First-principles data

AuIn3Pt2Sn3 (P3m1, no. 156) by r2SCAN+rVV10 -> ΔEf -0.44 eV per atom
O12PbW4 (Im-3m, no. 229) by r²SCAN -> average volume per atom 13.4 Å³/atom
rocksalt AsPa by r²SCAN -> G 64 GPa, Young's modulus E 163 GPa
Be4Si (I4/m) by r²SCAN -> calculated VBM–CBM gap 0.00 eV
Na2Fe4CrV5O16 (C2221) by r2SCAN+U -> ΔEf -2.17 eV per atom
Bi12AlO20 (I23) by r²SCAN -> average volume per atom 15.6 Å³/atom
Ti2InC (P63/mmc) by PBEsol -> bulk resistivity at room temperature 11.3 μΩ·cm [experiment: resistivity = 20 μΩ cm (300 K)]
La4YCu (Cmcm) by r²SCAN -> ΔEf -0.05 eV per atom
Cl2MgP2Si2 (R-3m, no. 166), temperature: 300 by Boltzmann equation in r2SCAN+rVV10 -> average κL at room temperature (BTE, r2SCAN) 29.10 W/(m·K), mode-averaged phonon linewidth normalized by frequency at room temperature in r2SCAN with van der Waals corrections 1.1 %, wave-like tunneling fraction of the lattice thermal conductivity at room temperature from the Boltzmann transport equation with r2SCAN 1.00 %
beta1-NiZn (P4/mmm, no. 123) by r2SCAN, from the Fermi surface -> average plasma frequency ωp 6.48 eV
Hg4K3RbSb4Se2Te10 (Pm, no. 6) by G0W0 with spin-orbit coupling -> calculated VBM–CBM gap 1.58 eV
TlAuTe (Pbca), (100) surface by r²SCAN -> ionization energy 4.01 eV